Computed values

Compound	System	Method	Remark	Reaction energy with each species adsorbed separately [eV]
formation of CH₃NCNCH₃* and CH₂* from CH₃NC(CH₂)NCH₃* on the Si-terminated (111) face of CoSi₂ precoated with silicon at 16.1 at./nm²	periodic surface cell of 1.12 square nanometres	RPBE//rev-vdW-DF2	not checked against measurements	0.81